an isolated Au adatom on strained Ru(0001) (in-plane εxx = εyy = −1.5%) was studied in r²SCAN+rVV10 (remark: the program warned about an electronic state), where its adatom–Ru bond length (shortest) at the lowest-barrier diffusion transition state equals 2.61 Å, its hTS of the easiest hop (zero at the clean surface's outermost atom) equals 2.21 Å, its q_Bader at the saddle point of the easiest hop equals -0.25 e and its absolute value of the Hirshfeld-projected spin moment on the adatom, easiest-hop TS equals 0.00 Bohr magnetons. Within DD-PBE0 on HSE06 geometries, the (C(N) + Zr(Al)) complex in aluminum nitride (charge +1, spin 1/2, about C3v symmetry, nucleus: Al with 4 N at 1.89 Å, 4.26 Å from the atom with the most spin, mean of 6 alike) (remark: the isotropic part lacks core polarization) is found to have a ²⁷Al isotropic hyperfine coupling constant of 0.18 MHz and a ²⁷Al dipolar hyperfine coupling b (A∥ = a_iso + 2b) of 0.54 MHz. polar Pca2₁ HfO2 with cation-site fractions of 9.38% Al and 9.38% V (zero stress, single Hf26Al3V3O64 SQS, single domain, axis 1 ∥ long axis, axis 3 ∥ P (fluorite reference)) was studied in DFT-LDA (remark: not checked against measurements), where its C44 equals 76 GPa, its C55 equals 44 GPa and its C66 equals 96 GPa. the gas-phase ligand exchange TiH(CH3)Cp2 + SiH4 → TiH2Cp2 + SiH3CH3 was studied in ωB97M-V//ωB97X-D3(BJ) (remark: not checked against measurements), where its enthalpy of reaction at 298 K equals -28.5 kJ mol⁻¹, its Gibbs free energy of reaction at 100 °C and 1 bar equals -31.6 kJ mol⁻¹, its Gibbs free energy of reaction at 200 °C and 1 bar equals -32.4 kJ mol⁻¹, its Gibbs free energy of reaction at 300 °C and 1 bar equals -33.1 kJ mol⁻¹ and its Gibbs free energy of reaction at 400 °C and 1 bar equals -33.8 kJ mol⁻¹. Within r²SCAN+rVV10, a 4-atom Fe cluster on monolayer 1T-PtSe2 (lowest form found, unreacted with the surface) (remark: this method missed its lab check; rests on an intact structure that is metastable against reacting with the surface) is found to have a binding energy per atom relative to isolated adatoms (positive = bound) of 0.69 eV, an E_detach (one atom to an isolated adatom) of 1.27 eV, an energy per atom above the bulk-metal reference of 2.01 eV and a mean adsorption energy per atom relative to free atoms (positive = exothermic) of 2.87 eV. I at a vacancy trap site in molybdenum (space group Im-3m) (equilibrated vacancies, P_HI = P_H2 = 1 bar, provided no compound phase forms) was studied in PBEsol on rescaled r²SCAN geometries (remark: not checked against measurements), where its base-10 logarithm of the solid solubility of iodine at 100 °C in atoms per matrix atom equals -44.2, its base-10 logarithm of the solid solubility of iodine at 400 °C in atoms per matrix atom equals -26.9 and its base-10 logarithm of the solid solubility of iodine at 800 °C in atoms per matrix atom equals -18.8. An O atom (bonded to 1 In and 3 Zn; 3.21 Å from the defect) at interstitial H (charge -1; as a hydroxyl; nearest metals Zn at 2.5 Å, Zn at 2.5 Å, Zn at 2.5 Å, Zn at 2.6 Å and Zn at 3.1 Å) in amorphous indium-zinc oxide (1:5 In:Zn) was studied in r2SCAN meta-GGA (remark: such values missed their lab check; a learned potential made the glass; it may ionize in a larger cell; metals trap two of the electrons, and in HSE06 such forms are almost never as stable as charge +1), where its C_Q (e²qQ/h) of ¹⁷O equals 2.37 MHz and its quadrupolar asymmetry equals 0.49. Within DD-PBE0 on r²SCAN+rVV10 geometries, perovskite BaTiO3 with 2 Na for Ba and 1 O vacancy in 8 formula units (lowest arrangement found, stress-free, space group Pm) (remark: not checked against measurements) is found to have a computed band gap of 3.62 eV. Within r²SCAN+rVV10//rev-vdW-DF2, the reaction Al(dmap)I* → Al(dmap)* + I* on Al-terminated Ni2Al3(10-11) (dmap: 1-dimethylamino-2-propoxide) (remark: this method puts whole depositions too far uphill) is found to have a ΔE_rxn (species adsorbed separately) of -0.08 eV. Within DFT (PBEsol), W diffusion along the coincidence interface of Ru(0001) with Ti(0001) (commensurate 16:13 supercell, rotated 13.9°, with Ti strained 2.2%/2.2%) (remark: the same calculation in r2SCAN missed its lab check; an idealized interface; metastable, as the host can rebuild around the defect) is found to have a ΔE for moving the solute from its most stable bulk Ru site to the segregation site (negative = downhill) of -0.13 eV. Within HISS + transition-state theory with a kT/h prefactor, a Si dangling bond (backed by two Si and one Ge, a centre of the Pb family) near the interface of SiO2/Si0.5Ge0.5(001) strained to Si (0.9 Å into the Si0.5Ge0.5 from interface 1, total charge 0, reaction: Si-H → bare Si + H on a nearby anion) (remark: one path at one site in one model; the same calculation in HSE06 missed its lab check) is found to have an order of magnitude, log10(k/s⁻¹), of the forward rate with zero-point vibrational energy correction at 125 °C of -15.7 and an order of magnitude, log10(k/s⁻¹), of the forward rate with zero-point vibrational energy correction at 400 °C of -3.8. ZrN (space group Fm-3m) (in shear on (001) along [100], other stresses relaxed) was studied in r2SCAN meta-GGA, where its strain normal to the shear plane at 21% shear strain equals 1.7 %, its strain normal to the shear plane at 24.5% shear strain equals 2.8 %, its strain normal to the shear plane at 28% shear strain equals 4.4 %, its strain normal to the shear plane at 30.4% shear strain equals 5.9 %, its strain normal to the shear plane at 31.5% shear strain equals 6.8 % and its strain normal to the shear plane at 33.2% shear strain equals 8.4 %. Within DD-r²SCAN, the (La(Hf) + Mg(Hf)) complex in polar orthorhombic hafnium oxide (space group Pca2_1) (most stable geometry for each charge state) (remark: the supercell may bias an open shell's anisotropy; not checked against measurements) is found to have a rate of change of formation energy with (001) in-plane biaxial tensile strain at charge 0 of -154 meV/% and a strain derivative of the defect formation energy under uniaxial tension along [100], charge state 0 of 60 meV/%. Within ωB97M-V/SMD//B3LYP-D4, the aqueous cleavage of the In-O bond of In(OH)2(H2O)-OIn(OH)2(H2O) (a cluster model of In2O3) by two HF (3 further explicit waters, etchant at 1 mol/L, its parts already together, an alternative to the lowest path found, a path on which the metal first binds the new group) (remark: this method missed its lab check; the metal has fewer neighbors than in many solids, so may react far more easily than its film; the metal may hold too few waters; ωB97M-V's barriers on metals are below measured ones; forms with a further bridge, which can be much lower, were left out) is found to have a ΔG‡ at 25 °C (maximum rise in G from the reactants or any prior minimum) of 52.2 kJ mol⁻¹. The band of the Ga-O stretch of OH bonded to Ga (4 modes per cell) at the reacting site after the step O-H* + MoO2Cl2 → O-MoO2Cl* + HCl on GaAs(110) passivated with one OH group on every outermost Ga and one H atom on every outermost As (1.4 nm² surface cell) was studied in rev-vdW-DF2 (remark: the product may have lower forms), where its average length of the stretching bonds equals 1.831 Å. an O vacancy capturing one H in amorphous In-Al-O (In:Al = 2:1) (charge state -1, H bonded to two In atoms (1.84 and 2.07 Å), closest O 2.64 Å away from H) was studied in r2SCAN meta-GGA (remark: a learned potential made the glass; this method's wavenumbers just missed their lab check), where its highest harmonic vibrational frequency of H equals 1414 cm^-1 and its Bader charge of H equals -0.47 e. Nitrogen on the selenium sublattice at the Se-core 30° Shockley partial dislocation in zinc selenide (space group F-43m) (Burgers vector 1/6⟨112⟩ on the (111) glide plane, line ∥ ⟨110⟩, lowest core energy found, defect spacing 16.0 Å along the line) was studied in HSE06 on r²SCAN geometries (remark: not checked against measurements; includes the potential of a charged line, which depends on the cell), where its Fermi level above the bulk VBM at which the defect at the core changes between charge states +1 and -1 equals 1.43 eV. the reaction Ti(CH3)2Cp2* + H* → Ti(CH3)2(Cp)* + CpH* on Si-terminated C54-TiSi2(111) precovered with 13.2 H per nm² (supercell area of 1.82 nm²) was studied in rev-vdW-DF2 (remark: this method missed its lab check on clean surfaces' barriers; the surface itself rearranges; the layer rearranges into a lower form than its reference; the layer has a lower arrangement that the search missed; the search may have missed a lower arrangement of the layer; may include a further rebuilding of the surface; only an estimate, as no saddle converged), where its activation energy relative to the separately adsorbed reactants equals 1.66 eV. Within HSE06 (relaxed in HSE06), H_i in a-In-W-O (In:W = 14:1) (site mean) (remark: a learned potential made the glass; not checked against measurements; the RPA puts such levels lower in energy; single trapped electrons weren't searched, and may be lower in hybrids; some of its traps are shallow in r2SCAN, and may ionise in a larger cell) is found to have a (+1/-1) level's depth below the conduction band minimum of -0.79 eV and a depth of the ε(+1/-1) transition level below the CBM, after any downhill hop at each charge of -0.79 eV. solid Hf(C16H34N2O2)2 (C16H34N2O2 has SMILES CN(CCN(C)CC([O-])C(C)(C)C)CC([O-])C(C)(C)C) (molecular crystal, P-1, Z = 2 per primitive cell, hypothetical packing taken from the Zr analogue, ordered model of a disordered structure) was studied in PBE0-D4//rev-vdW-DF2 (remark: the same calculation in rev-vdW-DF2 missed its lab check on differences between like compounds), where its electronic energy change on sublimation (no vibrational terms) equals 127.8 kJ mol⁻¹, its ΔH_sub(298 K) estimated as ΔE_static − 2RT equals 122.9 kJ mol⁻¹ and its D4 contribution to ΔE_sub (static) equals 154.5 kJ mol⁻¹. a single Mo atom adsorbed on the Pt(111) surface at 1/4 ML S coverage was studied in r²SCAN+rVV10 (remark: this method missed its lab check on metal adatoms; the program warned about an electronic state; the added element's arrangement is assumed; one such structure, met by chance), where its adsorption energy of the atom from vacuum, after it has incorporated into or reconstructed the surface equals -4.198 eV. Within r²SCAN ΔSCF, the nearest metal to an H on metal at an O vacancy holding two H (charge 0) in amorphous In-Ga-Zn-O (In:Ga:Zn = 1:3:6) (remark: not checked against measurements; a learned potential made the glass) is found to have an average Zn 2p binding energy shift for 7 sites occupied by Zn, with respect to the Zn average in the defect-free film of 0.46 eV, a lowest Zn 2p binding energy shift among 7 Zn sites with respect to the Zn average in the defect-free film of 0.16 eV, a Zn 2p BE shift vs. the defect-free film's Zn mean (highest of 7 sites occupied by Zn) of 0.87 eV and a 1σ spread of the Zn 2p core-level binding-energy shift over 7 sites where that atom is Zn of 0.28 eV. the aqueous oxidation of the Si-Ge bond of SiH2(OH)-GeH3 (a cluster model of SiGe) by ClO⁻ (3 further explicit waters, etchant at 1 mol/L, one-step oxidation) was studied in ωB97M-V/SMD//B3LYP-D4 (remark: this method missed its lab check), where its Gibbs free energy of the reactant complex relative to the separated reactants at 25 °C equals 17.5 kJ mol⁻¹, its Gibbs energy of the transition state relative to the separated reactants (Si-O forms, Ge-O forms, Si-Ge breaks and O-Cl breaks, 25 °C) equals 33.8 kJ/mol and its ΔG(separated reactants → product complex) at 25 °C equals -427.2 kJ mol⁻¹. Within RPBE at r²SCAN's lattice, the (B(Si) + B(Si)) complex in 3C-silicon carbide (space group F-43m) (3C polytype, charge -1, Cs symmetry, local vibrational mode: the highest of 4, mostly of atoms other than the defect's B and B, in a phonon gap) (remark: its lab check passed, but had no case like this) is found to have an ω_harm of 714 cm^-1. Within r²SCAN ΔSCF on r²SCAN+rVV10 geometries, a Cl atom (bonded to W, and to Ta of the surface; Cl-W 2.43 Å, Cl-surface Ta 2.41 Å; one of 2 alike) of intact adsorbed WCl5 on clean c-TaN(100) with a distorted structure (θ = 0.65 nm⁻²) (remark: its lab check passed, but had no case like this; the thin slab distorts; the surface is metastable, as it has a lower form; the slab is probably too thin, so it may be 0.4 eV off) is found to have a Cl 2p3/2 binding energy (referenced to the Fermi level, calibrated to one measured line) of 199.46 eV. the Nb_Hf substitutional defect in the Mo(110)/m-HfO2(010)/Mo(110) heterostructure (site coordinated to 1 Mo and 5 O, 2.4 Å from the electrode's surface plane at interface 1, 9.4×10¹³ cm⁻²) was studied in DFT (PBEsol) (remark: one site in one model; includes another atom's leaving its site; not checked against measurements), where its formation energy at the electrode's Fermi level (against bcc Nb and hcp Hf) equals 2.19 eV. the solution-phase reaction HOCl + Si(OH)2(SiH3)2 → HCl + Si(OH)2(SiH3)(OSiH3) (solvent: water) (1 molar in pure water, molecules treated as undissociated, explicit solvent omitted) was studied in PBE0-D3(BJ)/SMD//B3LYP-D4 (remark: checked against only a few measurements), where its free energy of reaction ΔGr (T = 25 °C) equals -435.6 kJ mol⁻¹. The (S(O) + V(O)) complex in monoclinic gallium oxide (on O bonded to 3 Ga at 1.91 Å on average and O bonded to 4 Ga at 2.01 Å on average, magnetization 1 μB per cell at charge +3 and 0 μB per cell at charge +2) was studied in DD-r²SCAN + one-dimensional multiphonon theory with HSE06 coupling (remark: one charge is never the lowest (negative U); the same atoms are lower as another defect; the pair isn't bound at some charges; the host also self-traps holes; the repulsion is overstated; such values missed their lab check badly, and real capture can be far faster), where its σp (direct multiphonon, 300 K, q = +2) equals 4.5e-24 cm². An ordered monolayer of the thiol C6H5F9S (R-SH → RS* + ½ H2, R = 1H,1H,2H,2H-perfluorohexyl) on bare RuAl(110) surface (coverage 3.19 molecules nm⁻², 2 per surface cell) was studied in r²SCAN+rVV10 on rev-vdW-DF2 geometries (remark: not checked against measurements; r2SCAN+rVV10's magnetism here may be an artefact), where its average reaction energy per adsorbate (uncoated surface and gas as reference, negative = favourable) equals -2.86 eV and its work function of the unfunctionalized surface equals 4.82 eV. Be on Ta's site in amorphous Ru37Ta37N26 (mean over sites) was studied in RPBE on r²SCAN geometries (remark: not checked against measurements; a learned potential made the glass; only 2 sites gave a value), where its ΔE_sub, reference: bulk Be, bulk Ta equals 1.54 eV. The etch reaction ZnF2(s) + THF(g) → ZnF2(THF)(g) of ZnF2 bulk phase (space group P42/mnm) was studied in rev-vdW-DF2//r²SCAN+rVV10 (remark: only r2SCAN+rVV10 has a lab check's verdict), where its energy change of the overall reaction per etched atom equals 1.44 eV. Dissolved Nb in Mo3Si (space group Pm-3n) (rich limits set by the pure elements or spontaneous vacancies, ignoring other compounds) was studied in optB86b-vdW on r²SCAN geometries (remark: not checked against measurements), where its equilibrium interstitial diffusion activation energy Q in the Mo-rich limit, measured from its lowest-energy site equals 8.89 eV and its equilibrium interstitial diffusion activation energy Q in the Si-rich limit, measured from its lowest-energy site equals 9.29 eV.